Calculated properties

We ran RPBE//rev-vdW-DF2 on the reaction CH2CCH* → CH2* + CHC* on Si-terminated IrSi(011) (axes b < a < c) and found that its energy barrier for the surface reaction from the adsorbed initial state is 1.31 eV. We ran rev-vdW-DF2 on the decomposition of surface-bound CH2CN to surface-bound CHCN and hydrogen adatom on Cu(111) (remark: this method missed its lab check) and found that its energy barrier for the surface reaction from the adsorbed initial state is 1.42 eV. When the reaction MoO(CH3)Cl2* → MoOCl2* + CH3* on Mo(110) is calculated with RPBE//rev-vdW-DF2 (remark: a bond is so stretched that an adsorbate may be little more than its pieces; the barrier may be far too high, as the path may not begin at the reactant's lowest pose; further bonds break past the saddle), the energy barrier for the surface reaction from the adsorbed initial state is 0.64 eV. When the elementary step CCHCCHCHCC* + * → CCHCHCCHC* + C* on Ru(0001) is calculated with optB88-vdW//rev-vdW-DF2 (remark: the same calculation in rev-vdW-DF2 missed its lab check), the energy barrier for the surface reaction from the adsorbed initial state is 1.16 eV.